Simulation summary

Calculations on Zn_4 cluster on the clean InP(110) surface (energetically best mounded or standing shape) with r2SCAN+rVV10 (remark: the heaped form may be barely stable, or a saddle) yield a min. d(Zn–Zn), intracluster of 2.46 angstrom, a shortest distance to a surface P atom of 2.34 angstrom, a Σq_Bader over the cluster atoms of 0.66 e, a cluster net spin magnetic moment from Hirshfeld analysis of 0.0 μ_B and an energy to detach the cluster from the support with its shape held frozen (positive if bound) of 3.25 eV.
With r2SCAN+rVV10, we obtain for Zn_5 on Ru(0001) with 1 ML of H in fcc hollows (energetically best mounded or standing shape) a min. d(Zn–Zn), intracluster of 2.37 angstrom, a shortest distance to a surface H atom of 1.89 angstrom, a Σq_Bader over the cluster atoms of 1.35 e, a cluster net spin magnetic moment from Hirshfeld analysis of 0.0 μ_B and an energy to detach the cluster from the support with its shape held frozen (positive if bound) of 5.18 eV.
Calculations on Zn_4 on OH-covered monoclinic HfO₂(1̄11) (terminal OH: 2.3 nm⁻², bridging OH: 2.3 nm⁻²) (lowest-energy flat-lying configuration) with r2SCAN+rVV10 yield a min. d(Zn–Zn), intracluster of 2.54 angstrom, a shortest distance to a surface O atom of 2.10 angstrom, a Σq_Bader over the cluster atoms of 0.34 e, a cluster net spin magnetic moment from Hirshfeld analysis of 0.0 μ_B and an energy to detach the cluster from the support with its shape held frozen (positive if bound) of 2.21 eV.
With PBEsol, we obtain for Zn_4 cluster adsorbed on Rh(111) (energetically best mounded or standing shape) a min. d(Zn–Zn), intracluster of 2.50 angstrom, a shortest distance to a surface Rh atom of 2.47 angstrom, a Σq_Bader over the cluster atoms of 0.78 e, a cluster net spin magnetic moment from Hirshfeld analysis of 0.0 μ_B and an energy to detach the cluster from the support with its shape held frozen (positive if bound) of 5.94 eV.